{"compound": "gaseous Rh(CH3)3F3", "method": "PW6B95-D3(BJ)//ωB97X-D3(BJ)", "remark": "a species has a lower, rearranged form", "energy of the quartet relative to the doublet [kJ/mol]": 78.9}
{"compound": "gaseous Rh(CH3CH2O)F5", "method": "PW6B95-D3(BJ)//ωB97X-D3(BJ)", "remark": "spin-contaminated; a ground state's spin is unsure; a species has a lower, rearranged form", "energy of the quartet relative to the doublet [kJ/mol]": -2.2}